First-principles data

Formula & Space group & Theory & Remark & Mixing energy relative to Ti3MoCu2 and Ti3MoNi2 in the P4/mmm structure [meV atom⁻¹] \\
\hline
Ti6Mo2CuNi3 & #107 & DFT (LDA) & doubtful: it includes the strain energy of another functional's geometry & 2.915 \\